## Bi2Sb2Te5Se (space group Cm)
PET-MAD-S 1.6+D3(BJ) (machine-learned potential) results
volume per atom: 33 Å^3/atom

## IrAsI (space group P3m1)
optB88-vdW results
volume per atom: 25 Å^3/atom

## ZnAlInO4 (space group R3m)
SevenNet-l3i5 (machine-learned potential) results
volume per atom: 12 Å^3/atom

## Ga3AlN4 (space group Pm)
DFT (PBEsol) results
volume per atom: 11 Å^3/atom